DFT results

monoclinic As4 B2 Ga3 Sb1 [Cm, monoclinic]; DFT-PBEsol; electron effective mass m* 0.31 mₑ
monoclinic C3H3IN2O3 [P2_1/m, monoclinic]; rVV10 (remark: doubtful); electron effective mass m* 6.09 mₑ
monoclinic Al4 As3 Ga2 P3 [Pm, monoclinic]; DFT-PBEsol; electron effective mass m* 0.33 mₑ
K2NiF4-type calcium orthogermanate, (001) biaxial strain, ε∥ = +1.5%, ε⊥ = 0; DFT-PBEsol; electron effective mass m* 0.42 mₑ
zinc-blende beryllium sulfide, biaxial ε∥ = +2%, (001) plane; LDA (VWN); electron effective mass m* 0.37 mₑ
Ag3PS4 [Pmn21]; GLLB-SC; electron effective mass m* 0.25 mₑ
C12H28NiP2Se4 [P21/c], at 4.5 GPa; DFT-r2SCAN (remark: doubtful); electron effective mass m* 2.25 mₑ
hexagonal yttrium oxide [P-3m1, trigonal], under uniaxial strain of -2% in the [11-20] direction; DFT-HSE06; electron effective mass m* 0.76 mₑ
trigonal Ba3 O2 P2 Se6 [P-3m1, trigonal]; DFT-PBEsol; electron effective mass m* 0.35 mₑ
Ag4SiGeS6 [Cm], at 2 GPa; TPSS; electron effective mass m* 0.23 mₑ
monoclinic ordered Sb2Se0.5S0.5Te2 [Pm, monoclinic]; OFR2 (remark: doubtful: the gap is so narrow that the bands may be inverted); electron effective mass m* 0.26 mₑ
tetragonal strontium zirconate, at 12 gigapascals; GLLB-SC; electron effective mass m* 0.77 mₑ
Cd5HgSTe5 [Pmm2]; DFT-HSE06; electron effective mass m* 0.09 mₑ
C3H3BrO2 [Cmc21], at 1 GPa; r2SCAN+rVV10; electron effective mass m* 3.48 mₑ
tetragonal Ag1 Al1 Si1 Te4 [I-4, tetragonal], uniaxial ε_[001] = +2.4%, ε⊥ = 0; DFT (LDA); electron effective mass m* 0.54 mₑ
rhombohedral ordered AlP0.4As0.4Sb0.2 [R3m, rhombohedral]; DFT-r2SCAN; electron effective mass m* 0.33 mₑ
tetragonal Li2 Mg1 S4 Ti1 [I-42m, tetragonal]; r2SCAN-L; electron effective mass m* 1.40 mₑ
Li2CdTe2 [P21/m]; DFT-PBEsol; electron effective mass m* 0.34 mₑ
triclinic C46H54Si2 [P-1, triclinic]; HSE06+D3(BJ) (remark: doubtful: the cell isn't fully relaxed); electron effective mass m* 3.38 mₑ
monoclinic Cu2 S2 Si1 Te2 Zn1 [C2, monoclinic]; DFT-PBEsol; electron effective mass m* 0.13 mₑ
H3PO4 [Cm]; HSE06+D3; electron effective mass m* 0.52 mₑ
triclinic C2H7N3O2 [P-1, triclinic], biaxial ε∥ = +1.2%, (010) plane; HSE06+D3; electron effective mass m* 3.20 mₑ
AlGaN2 [P3m1]; DFT-r2SCAN; electron effective mass m* 0.25 mₑ
orthorhombic Fr2 Sb3 [Fmmm, orthorhombic]; DFT-PBEsol (remark: doubtful: the gap is so narrow that the bands may be inverted); electron effective mass m* 0.48 mₑ
alpha-vanadium pentoxide, +3% shear, axes [001] and [010]; MS-PBEl; electron effective mass m* 2.81 mₑ
rhombohedral B1 Ga4 P5 [R3m, rhombohedral], at 6 gigapascals; r2SCAN+D3(BJ); electron effective mass m* 0.25 mₑ
triclinic C14H12O8S4 [P-1, triclinic], at 3 gigapascals; r2SCAN+D3(BJ) (remark: doubtful); electron effective mass m* 3.69 mₑ
BaTi2O5 [Pnma], +1.5% biaxial strain in the (100) plane; DFT-PBEsol; electron effective mass m* 1.92 mₑ
triclinic C9H5F3MoO3 [P1, triclinic], at 4 gigapascals; r2SCAN+D3(BJ) (remark: doubtful); electron effective mass m* 7.17 mₑ
BeMg2Te3 [Cmc21]; TASK; electron effective mass m* 0.42 mₑ
monoclinic C8H18N2Te4 [C2/m, monoclinic], biaxial ε∥ = +1.5%, (100) plane; HSE06+D3(BJ); electron effective mass m* 1.17 mₑ
Ge2TeS3 [C2], +1% uniaxial strain along [010], other dimensions held; DFT-PBEsol; electron effective mass m* 0.57 mₑ